1. reaction NiCp2(g) + SiH2I2(g) → NiSi(s) + 2 CpH(g) + I2(g): CCSD(T) with measured sublimation enthalpies and rev-vdW-DF2's formation energy of the solid enthalpy change of the reaction at 298 K 0.07 eV
2. the reaction IrCl(CO)3* → IrCl(CO)2* + CO* on Ir(111) precovered with 7.8 Si per nm², 1.03 nm² cell: harmonic transition-state theory on RPBE//rev-vdW-DF2 (remark: a bond is so stretched that an adsorbate may be little more than its pieces; it may split as it lands; the barrier may be far too high, as the path may not begin at the reactant's lowest pose; only an estimate, as no saddle converged; may be too fast, as any rise to the separated fragments isn't counted) 200 °C forward rate constant, log10(k/s⁻¹) 6.6, 300 °C forward rate constant, log10(k/s⁻¹) 7.7, 400 °C forward rate constant, log10(k/s⁻¹) 8.5
3. monoclinic (P21/c) HfO2 with Lu on 6.25% of the cation sites and compensating vacancies on 1.56% of the O sites, clamped to the polar phase's (001) plane at +2% biaxial strain, in its own lowest orientation, one quasi-random Hf30Lu2O63 cell: r²SCAN (remark: not checked against measurements) smallest pseudocubic lattice constant 5.141 Å, middle pseudocubic lattice parameter 5.143 Å, longest cell edge in the pseudocubic setting 5.360 Å
4. clean (001) face of HfO<sub>2</sub> in the monoclinic phase, Cl atom (bonded to Si; Cl-Si 2.03 Å; one of 2 alike) of intact adsorbed Si2Cl6, θ = 0.95 nm⁻²: r2SCAN ΔSCF on r2SCAN+rVV10 geometries (remark: its lab check passed, but had no case like this; the surface is metastable, as it has a lower form; at best metastable, as a reacted form is lower) Cl 2p3/2 core-level binding energy (CLBE, from the surface's pre-adsorption vacuum level, aligned to one measured peak) 204.91 eV
5. 4H-SiC (P63mc) with O on 2.78% of the Si sites (1.3×10²¹ cm⁻³), periodic array of neutral dopants, site beside 4 C (hexagonal), at the undoped r2SCAN lattice, site symmetry m, no spin-orbit coupling: HSE06 on r2SCAN geometries (remark: not checked against measurements; another form is close in energy, and other methods may prefer it; other states lie between the host-like edges) theoretical bandgap shift upon doping, measured between the host-like band edges 0.157 eV, theoretical eigenvalue gap between occupied and empty bands of the doped system on the k-mesh used 1.051 eV
6. Al-Sb bond breaking by HCl(aq) in AlSb modeled as an AlCl2(H2O)-SbH2 cluster, 3 extra explicit H2O, [preassociated etchant] = 1 M, direct route, no adduct: ωB97M-V/SMD//B3LYP-D4 (remark: this method missed its lab check; the metal has fewer neighbors than in many solids, so may react far more easily than its film; the metal may hold too few waters; ωB97M-V's barriers on metals are below measured ones) in vacuo electronic energy contribution to the free energy of activation at 25 °C 66.3 kJ/mol, continuum solvation contribution to the Gibbs energy of activation at 25 °C -9.3 kJ/mol, ZPE contribution to ΔG‡ at 25 °C 0.6 kJ/mol, thermal enthalpy correction to ΔG‡ (excluding ZPE) at 25 °C -3.0 kJ/mol, activation entropy term −TΔS‡ at 25 °C 8.3 kJ/mol
7. wurtzite aluminum nitride, Al-on-N antisite (Al<sub>N</sub>), spin state with total moment 2 μB for defect charge +2 and 3 μB for defect charge +1: DD-r2SCAN configuration coordinate displacement ΔQ for the +2/+1 transition 3.81 amu^½ Å, largest atomic displacement between the +2 and +1 charge states 0.47 Å
8. Ge4SeS3 (space group P-1), interstitial F, an ordered alloy: r2SCAN+rVV10 shortest F–Ge bond length, q = +1 1.77 Å, shortest F–Ge bond length, q = -1 2.07 Å
9. amorphous In-Ga-Zn oxide (In:Ga:Zn = 3:2:1), In atom (bonded to 5 O; 3.01 Å from the defect) at interstitial H (charge -1; as a hydroxyl; nearest metals Ga at 2.4 Å, In at 2.8 Å, In at 3.0 Å, In at 3.2 Å and Ga at 3.2 Å): LAK on r2SCAN geometries (remark: such values missed their lab check, which had only other elements; a learned potential made the glass; it may ionize in a larger cell; metals trap two of the electrons, and in HSE06 such forms are almost never as stable as charge +1; includes a lasting rearrangement of the glass) quadrupole coupling constant C_Q of ¹¹⁵In 99 MHz
10. F_O defect in a-Ga-Zn-O (Ga/Zn = 1/5), at the oxygen site bound to zinc at 1.88 and 1.90 Å and to gallium at 1.98 Å before defect formation: HSE06 (remark: a learned potential made the glass; not checked against measurements; one site in one model) Fermi level, counted upwards from the conduction band minimum, at which the ion takes two electrons and parts into a neutral O vacancy and a distant ion (charge +1) 0.41 eV
11. W(NtBu)2(NMe2)2 adsorbed on hydroxylated bixbyite In2O3(111), with 3.4 bridging OH per nm², undissociated, 0.56 molecules/nm²: ωB97M-V//r2SCAN+rVV10 (remark: not checked against measurements; a bond of the surface opens) binding energy to the surface (negative if bound) -2.09 eV
12. wet-etch step in which HF in water breaks the Si-O bond of the SiGe cluster model SiH(GeH<sub>3</sub>)<sub>2</sub>-OH, associative attack at 1 molar etchant, with 3 more water molecules included explicitly: LC-ωPBE-D3(BJ)/SMD//B3LYP-D4 (remark: this method missed its lab check; the change with temperature is unreliable) log10 k (Eyring, per bond, k in s⁻¹, 80 °C, 1 M etchant) 2.5
13. aqueous acid attack by H<sub>3</sub>O⁺ on cluster-modeled AlN (AlF<sub>2</sub>(H<sub>2</sub>O)-NHAl(OH)<sub>2</sub>(H<sub>2</sub>O)) with hydrolytic Al-N bond rupture, 3 additional explicit water molecules, 1 M etchant, hydrolysis: ωB97M-V/SMD//B3LYP-D4 (remark: this method missed its lab check; includes the metal's uptake of water; the metal may hold too few waters; forms with a further bridge, which can be much lower, were left out) ΔE<sub>elec</sub> of the reactant complex vs. separated reactants -130.4 kJ/mol, relative electronic energy of the Al–N cleavage transition state (separated reactants as zero) -54.8 kJ/mol, electronic energy of the product complex relative to the isolated reactants -180.1 kJ/mol
14. MoCl5 adsorbed on bare β-Si3N4(0001), coverage 0.67 per nm², intact: HSE06-D3//r2SCAN+rVV10 (remark: not checked against measurements; partly dissociated, with a bond stretched by over 18%; the gap nearly closes, so it's sensitive to the cell and method; the surface is metastable, as it has a lower form; at best metastable, as a reacted form is lower in r2SCAN+rVV10) binding energy to the surface (negative if bound) -3.94 eV
15. amorphous In-Zn oxide (In:Zn = 1:2), O atom (bonded to 2 In and 1 Zn; to 3 In and 1 Zn without the defect; 3.18 Å from the defect) at interstitial H (charge -1; as a hydroxyl; nearest metals Zn at 2.4 Å, Zn at 2.5 Å, In at 2.9 Å, Zn at 3.0 Å and In at 3.1 Å): HSE06 on r2SCAN geometries (remark: such values missed their lab check; a learned potential made the glass; it may ionize in a larger cell; metals trap two of the electrons, and in HSE06 such forms are almost never as stable as charge +1; includes a lasting rearrangement of the glass) ¹⁷O QCC (C_Q) 2.71 MHz
16. TiAlN2 (space group I41/amd), Bi on Ti's site, an ordered alloy: RPBE on r2SCAN geometries (remark: not checked against measurements) Bi impurity formation energy, referenced to bulk Bi and bulk Ti 9.21 eV
17. gas-phase protolysis Hf(N(CH3)2)3Cp + HCOOH → Hf(N(CH3)2)3(HCOO) + CpH: ωB97X-D3(BJ) 298 K reaction entropy at 1 bar 7.0 J/(mol K), zero-point energy correction to the reaction enthalpy -3.0 kJ/mol
18. bixbyite yttria, F–vacancy pair moving on the O sublattice, path: the lowest for long-range travel, charge +3: r²SCAN (remark: the pair may not be bound; a rival form or path lies close; not checked against measurements) migration barrier at a hydrostatic volumetric strain of -1.5% 1.158 eV, migration barrier at a hydrostatic volumetric strain of +1.5% 1.076 eV, migration energy at -2% biaxial strain in the (001) plane for the most favorable orientation 1.049 eV, migration energy at +2% biaxial strain in the (001) plane for the most favorable orientation 0.898 eV, diffusion barrier for the most favourable orientation under uniaxial [110] loading, strain -1% 1.130 eV, diffusion barrier for the most favourable orientation under uniaxial [110] loading, strain +1% 1.084 eV
19. Ti5Si3 (space group P63/mcm), Be migration by the vacancy mechanism, on Ti's site, paired with a vacancy of Ti: optB86b-vdW on r2SCAN geometries (remark: the same calculation in r2SCAN missed its lab check; an upper bound) diffusion activation energy at constant vacancy concentration 2.31 eV
20. thermal ALD of CuAl2 on Al-terminated θ-CuAl2(001) from Cu(hfac)(cod), then Al(N(CH3)2)3, then H2, doses: 10 Pa for 2 s then 100 Pa for 10 s then 100 Pa for 10 s, with 5 s purges, cod: 1,5-cyclooctadiene, hfac: hexafluoroacetylacetonate: a mean-field microkinetic model on optB88-vdW//rev-vdW-DF2 (worse than guessing on published processes) (remark: this model missed its lab check; the precursor already loosens a ligand as it lands; the model has no sink for the precursor's carbon, so any that stays limits growth; saturation is unsure, as dense layers rebuild the surface; no growth of CuAl2, with solid Al2O3 favoured; that may be false, as this functional puts deposition too far uphill) net Al loading per cycle at T = 100 °C 0.00 atoms/nm², net Cu loading per cycle at T = 100 °C 0.00 atoms/nm²
21. gaseous benzotriazole: binary-encounter-Bethe (BEB) theory on G0W0 levels//ωB97X-D3(BJ) (remark: not checked against measurements) electron-impact ionisation rate coefficient for Maxwellian electrons at kT = 2 eV 5.5e-16 m³/s, electron-impact ionisation rate coefficient for Maxwellian electrons at kT = 3 eV 4.1e-15 m³/s, electron-impact ionisation rate coefficient for Maxwellian electrons at kT = 5 eV 2.5e-14 m³/s, electron-impact ionisation rate coefficient for Maxwellian electrons at kT = 10 eV 1.3e-13 m³/s
22. 4H-SiC(0001):H (1 ML H on the top Si layer) after substitution of 9.2 H nm⁻² by I, removal of one surface atom as SiI4(g), in-plane supercell area: 0.98 nm2: RPBE//r2SCAN+rVV10 (remark: not checked against measurements; a rebuilt layer, which a real surface needn't reach; an upper bound; on the hexagonally stacked one of this polytype's two terraces) energy required for removal at the least strongly held site found, any ligands being taken from the surface -0.38 eV
23. O vacancy close to the Ge(001)/SiO<sub>2</sub> interface, 0.5 Å into the amorphous SiO2 from interface 1, total charge 0, reaction: Si-Ge + H2 → Si-H + H-Ge: HSE06 (remark: one path at one site in one model; an end point may not be fully relaxed; may include a change elsewhere in the stack; more than one step, with one saddle converged; the path dips below its start; the reactants have a lower arrangement; not checked against measurements) forward reaction barrier 1.00 eV
24. amorphous InGaZnO<sub>4</sub> with an amorphous SiO<sub>2</sub> overlayer, O atom (bonded to 2 Si at 1.62 Å with an angle of 123°; 4.8 Å from the defect's centre; 5.7 Å into the amorphous SiO2 from the interface) at an O vacancy (charge 0; 3.2 Å into the amorphous SiO2 from the interface) in a stack: PBEsol ΔSCF on HSE06 geometries (remark: atoms' shifts narrowly missed their lab check; one small model of the interface) O 1s binding energy shift with respect to the same atom without the defect -0.02 eV, initial-state term of ΔE<sub>B</sub>(O 1s) relative to the same atom in the defect-free model -0.03 eV, screening part of the defect-induced O 1s core-level shift (same atom, with vs. without the defect) 0.01 eV
25. rutile magnesium fluoride (space group #136), Bi at the Mg position (Bi<sub>Mg</sub>), under the most favourable growth conditions for the dopant, Δμ_Bi = 0 eV and Δμ_Mg = -4.55 eV relative to the elemental phases: r2SCAN with HSE06 band edges (remark: not checked against measurements) defect formation energy ΔH<sub>D</sub>,q (q = +1, E<sub>F</sub> = E<sub>V</sub>) -3.38 eV, defect formation energy ΔH<sub>D</sub>,q (q = 0, E<sub>F</sub> = E<sub>V</sub>) 3.45 eV, defect formation energy ΔH<sub>D</sub>,q (q = -1, E<sub>F</sub> = E<sub>V</sub>) 11.66 eV, defect formation energy ΔH<sub>D</sub>,q (q = -2, E<sub>F</sub> = E<sub>V</sub>) 20.35 eV, formation energy (E<sub>F</sub> = E<sub>g</sub>/2) 1.35 eV
26. Cu_In + H near the interface of amorphous HfO<sub>2</sub> on amorphous In<sub>2</sub>O<sub>3</sub>, 3.2 angstroms inside the In<sub>2</sub>O<sub>3</sub> (amorphous) from interface 1: r²SCAN (remark: one site in one model; includes a wider rearrangement of the stack; its depth differs with its charge; not checked against measurements) E<sub>b</sub> (positive if bound) vs. interstitial H 4.9 Å into amorphous In<sub>2</sub>O<sub>3</sub>, E<sub>F</sub> at mid-gap of amorphous In<sub>2</sub>O<sub>3</sub> -0.01 eV, H dissociation energy to interstitial H 4.9 Å into a-In<sub>2</sub>O<sub>3</sub>, E<sub>F</sub> at the CBM of a-In<sub>2</sub>O<sub>3</sub> 0.15 eV
27. O interstitial near the amorphous Al<sub>2</sub>O<sub>3</sub>/amorphous InGaZnO<sub>4</sub> interface, 1.5 Å into the amorphous InGaZnO4 from interface 2, bonded to 1 Al + 1 O at charge 0, bonded to 1 Al + 2 In at charge -2, Fermi level at the VBM of amorphous InGaZnO4, against O2 molecules: HSE06 (remark: one site in one model; not converged with the cell's size; not checked against measurements) defect formation energy in charge state -1 2.93 eV
28. aqueous conversion of [SiO(C6H5O)(OH)2]⁻ (tetrahedral, singlet, ligand bound by 1 phenolic O) to [Si(C6H5O)(OH)4]⁻ (trigonal bipyramidal, singlet, ligand bound by 1 phenolic O), balanced by liquid water; ligand, in any protonation state: phenolate: r2SCAN-D4/SMD//B3LYP-D4 with no outer waters (remark: not checked against measurements) standard-state Gibbs free energy change (25 °C) -2.2 kJ/mol
29. aqueous Si-Si cleavage reaction between HF and the SiF<sub>3</sub>-SiH<sub>2</sub>F cluster model of silicon, associative attack at 1 molar etchant, with 3 more water molecules included explicitly: DLPNO-CCSD(T)/CBS//B3LYP-D4 plus ωB97M-V/SMD solvation (remark: this method missed its lab check) G(reactant complex) − G(separated reactants) at 25 °C 13.0 kJ/mol, Gibbs energy of the first transition state relative to the separated reactants (Si-F forms, Si-O forms and H transfer, 25 °C) 49.8 kJ/mol, ΔG of the adduct intermediate with respect to the separate reactants at 25 °C 35.7 kJ/mol, Gibbs free energy of TS2 (Si–Si cleavage and H transfer) relative to the separated reactants at 25 °C 111.3 kJ/mol, free energy of the product complex with respect to the isolated reactants at 25 °C -122.8 kJ/mol
30. non-crystalline SiO<sub>2</sub> bearing 4.1 fluorine atoms per nm², etch step (*O)SiF3 + NF3(g) → *ONF2 + SiF4(g) (NF3 breaking the last Si-O back bond; once the site has reacted with 1 HF), reaction site: Si, initial bonds to F: 1.56, 1.57 and 1.57 Å, to O: 1.61 Å, bond broken: 1.61 Å, cell area: 1.45 nm²: RPBE//r2SCAN+rVV10 (remark: not checked against measurements; a better way to the gas may need less; one patch of a glass that a learned potential made; one site of one small amorphous model; the surface is metastable, as it has a lower form) E<sub>des</sub> of the gaseous product -0.42 eV
31. dinickel silicide (space group #62), Co<sub>2</sub>Si-type phase, cell edges b < a < c, stretched along [001] with zero transverse and shear stresses: r²SCAN true axial stress σ<sub>t</sub> under 15% tensile strain 15.0 GPa, true axial stress σ<sub>t</sub> under 17.5% tensile strain 16.0 GPa, true axial stress σ<sub>t</sub> under 18.3% tensile strain 16.1 GPa, true axial stress σ<sub>t</sub> under 18.8% tensile strain 16.2 GPa, true axial stress σ<sub>t</sub> under 19.1% tensile strain 16.0 GPa
32. cubic SrTiO<sub>3</sub> (Pm-3m) with Mo at 6.25% of the Ti positions and a dopant density of 1.0 × 10²¹ /cm³, periodic array of neutral dopants, at the undoped r2SCAN lattice, site symmetry m-3m, no spin-orbit coupling: r²SCAN (remark: not checked against measurements; another form is close in energy, and other methods may prefer it; its carriers are neither clearly free nor bound) energy of the lowest majority-spin VBM-derived level relative to the undoped VBM -0.157 eV, spectral wt. (lowest VB-edge sublevel, maj. spin) 8 %, doping-induced shift of the second-lowest level of the split valence band edge (majority spin) -0.047 eV, host VBM character of the second-lowest VBM-derived majority-spin level 91 %